We ran r²SCAN+U+rVV10 on K3Tl3NiBr8 [#166] and found that its energy offset ΔE to the next same-spin valence band is 0.09 eV. We ran r²SCAN+rVV10 on Tl2InPuBr8 [#10] and found that its energy offset ΔE to the next same-spin valence band is 0.05 eV and its separation of the valence-band edges of the two spin channels is 0.79 eV. We ran r2SCAN on RbCuMnSe2 [#119] and found that its energy offset ΔE to the next same-spin valence band is 0.15 eV. We ran r²SCAN+U on Ba2NbWO6 [#225] and found that its energy offset ΔE to the next same-spin valence band is 0.45 eV. When Sr2AgNpS5 [#36] is calculated with r2SCAN, the energy offset ΔE to the next same-spin valence band is 0.11 eV. We ran r2SCAN on K4CuNp3O12 [#139] and found that its energy offset ΔE to the next same-spin valence band is 0.18 eV and its separation of the valence-band edges of the two spin channels is 0.17 eV. We ran r²SCAN+U on K2NiP2O6 [#166] and found that its energy offset ΔE to the next same-spin valence band is 0.29 eV. When Sr2YAlCr2O7 [Ima2] is calculated with r²SCAN+U, the energy offset ΔE to the next same-spin valence band is 0.11 eV.